gaseous SiCl(OMe)3 (name: chlorotrimethoxysilane) was studied in binary-encounter-Bethe (BEB) theory on Hartree-Fock orbitals with an ωB97M-V threshold (remark: this method missed its lab check), where its maximum total electron-impact ionization cross section equals 17.8 Å².

Within r2SCAN+rVV10, the etch step COF2(g) → COF (on 1 Si) + F (on 1 Si) (COF2 breaking its C-F bond) on Si(111)(2×2) surface reconstructed with adatoms and rest atoms, no adsorbates (1.54 nm² cell) (remark: not checked against measurements) is found to have a pre-reaction adsorption energy, negative for a bound state of -0.27 eV and a reaction energy relative to the separated reactants of -3.38 eV.

Within DD-PBE0 on HSE06 geometries, a C dopant on a B site paired with an Al dopant on a B site (C_{B}–Al_{B}) in h-boron nitride (at the measured lattice, charge 0, spin 1/2, about C1 symmetry, nucleus: Al with 4 N at 1.75 to 2.09 Å, part of the defect, 2.72 Å from the atom with the most spin) (remark: the isotropic part lacks core polarization) is found to have an a_iso(²⁷Al) of 23.7 MHz and a ²⁷Al dipolar hyperfine coupling b (A∥ = a_iso + 2b) of 2.59 MHz.

antipolar orthorhombic (Pbca) ZrO2 with La on 6.25% of the cation sites and W on 3.12% of the cation sites (stress-free, one quasi-random Zr29La2WO64 cell) was studied in DFT (LDA) (remark: not checked against measurements), where its shortest cell edge in the pseudocubic setting equals 5.025 Å, its intermediate-length cell edge in the pseudocubic setting equals 5.064 Å and its longest pseudocubic lattice constant equals 5.230 Å.